Calculated properties

- AlPd2Ni4Ti5 [#44]: EAM (force field) bulk modulus B0 120 GPa
- Au2Sr2Sb [#71]: PBEsol bulk modulus B0 55 GPa